Simulation summary

Task: estimate the DFT-r2SCAN result for a (110) surface slab of Ta5Mo4Co (approximately 9 Å thick, with Ni on the outermost Co sites).
Answer: WF 4.7 eV

Task: estimate the r2SCAN+rVV10 result for the (001) surface of Ti2Au (I4/mmm) (5.6 Å film).
Answer: WF 4.1 eV

Q: What does DFT-PBEsol give for a (11-20)-oriented LaYGeSe surface (R3m, No. 160) (6.3 Å thick layer)?
A: The WF is 3.3 eV.

Q: What does DFT-PBEsol give for a (001)-oriented MoCo8 surface (I4/mmm, No. 139) (3.5 Å thick layer)?
A: The WF is 4.7 eV.

Q: What does DFT-r2SCAN give for a (110)-oriented TiNbC2 surface (P4/mmm, No. 123) (8.8 Å thick layer)?
A: The WF is 3.8 eV.

Q: What does DFT-PBEsol give for a (001)-oriented ZrTiN surface (C2/m, No. 12) (9.9 Å thick layer)?
A: The WF is 3.7 eV.

Task: estimate the r2SCAN+SOC result for a (100)-oriented In2Te surface (Cmcm, No. 63) (8.7 Å thick layer).
Answer: WF 4.2 eV

Task: estimate the r2SCAN-L result for a (110)-oriented La8Ag2Al surface (C2/m, No. 12) (14.8 Å thick layer).
Answer: WF 2.7 eV

Task: estimate the DFT-PBEsol result for a (10-11)-oriented beta-ThSi2 surface (10.7 Å thick layer).
Answer: WF 3.9 eV

Task: estimate the DFT-r2SCAN result for a (100)-oriented FeCo8 surface (I4/mmm, No. 139) (11.1 Å thick layer).
Answer: WF 4.5 eV

Task: estimate the DFT-r2SCAN result for a (100)-oriented W5Mo surface (C2/m, No. 12) (14.2 Å thick layer).
Answer: WF 4.2 eV

Q: What does DFT-HSE06 give for a (001)-oriented Pt4In surface (Imma, No. 74) (13.9 Å thick layer)?
A: The WF is 4.6 eV.

Q: What does DFT-HSE06 give for a (110)-oriented ScAuZnAl surface (F-43m, No. 216) (4.5 Å thick layer)?
A: The WF is 4.1 eV.

Task: estimate the DFT-PBEsol result for a (100) surface slab of Zr3Ta2C5 (t_film ≈ 14 Å, surface ∥ parent {211}_cubic, outermost Ta → Mo).
Answer: WF 4.7 eV

Q: What does DFT-r2SCAN give for the (10-10) surface of Zr2NbCN2 (P-3m1) (11.1 Å film)?
A: The WF is 3.4 eV.

Q: What does DFT-PBEsol give for the (110) surface of Co3Pt4Cu (P4/mmm) (5.7 Å film)?
A: The WF is 5.3 eV.

Q: What does DFT-r2SCAN give for a (010)-oriented Y6CSe5 surface (C2/m, No. 12) (17.8 Å thick layer)?
A: The WF is 2.8 eV.

Task: estimate the DFT (LDA) result for a (11-20)-oriented Zr4AlC2Sb surface (P-6m2, No. 187) (6.7 Å thick layer).
Answer: WF 3.7 eV

Q: What does DFT-r2SCAN give for the (001) surface of CaAuZn2 (Cmcm) (10.2 Å film)?
A: The WF is 3.9 eV.

Task: estimate the r2SCAN+rVV10 result for a (100)-oriented Ga2MnWO8 surface (Cmmm, No. 65) (9.5 Å thick layer).
Answer: WF 7.1 eV

Q: What does HSEsol+SOC give for a (110)-oriented WIr2Ga surface (P4/mmm, No. 123) (6.0 Å thick layer)?
A: The WF is 4.9 eV.

Q: What does BEEF-vdW give for a (110) surface slab of Mg8La (t_film ≈ 14 Å, surface ∥ parent {100}_cubic, outermost Mg → Cd)?
A: The WF is 3.9 eV.

Q: What does DFT-PBEsol give for the (11-20) surface of Au2SnSb (R3m) (6.2 Å film)?
A: The WF is 4.5 eV.

Task: estimate the DFT-HSE06 result for a (110)-oriented Fe4Ge surface (I4/m, No. 87) (4.4 Å thick layer).
Answer: WF 3.8 eV